formula & system & method & remark & result \\
\hline
amorphous In-Ga-Zn-O (In:Ga:Zn = 1:3:2) & O atom (of a hydroxyl; neighbours Ga at 1.99 Å (which has 5 O), Ga at 2.00 Å (4 O), In at 2.44 Å (6 O); H at 0.970 Å; 0.97 Å from the defect) at interstitial H (charge +1; as a hydroxyl; nearest metals Ga at 2.5 Å, Ga at 2.6 Å, In at 2.9 Å, In at 3.3 Å and Zn at 3.5 Å), 1 eV broadening, energy scale calibrated to ZnO's measured peak & LAK with a full core hole on r2SCAN geometries & not checked against measurements; a learned potential made the glass & peak cross-section of the O K-edge absorption (1st of 2 peaks) 1.33 Mb; peak cross-section of the O K-edge absorption (2nd of 2 peaks) 0.43 Mb \\
charge-compensated Gd-doped tetragonal HfO2 (P42/nmc) with Gd on 12.5% of cation sites and vacancies on 3.12% of O sites & stress-free, one quasi-random Hf28Gd4O62 cell & GGA-PBEsol & not checked against measurements; the tetragonal cell is distorted, and is tetragonal only on average; the cell is held, and may deform if free & mean optical permittivity 5.06 \\